Simulation summary

formula; symmetry; case; functional; calculated energy gap [eV]
MgIn2; No. 8; -; hybrid DFT (HSE06); 0.0
RbTlZn2Sb2; No. 164; (11-20) face, slab thickness = 4.5 Å; hybrid DFT (HSE06); 1.5
Ta5VMo4; No. 123; -; hybrid DFT (HSE06); 0.0
Ge2Si2C; No. 8; (010) face, slab thickness = 7.2 Å; hybrid DFT (HSE06); 0.6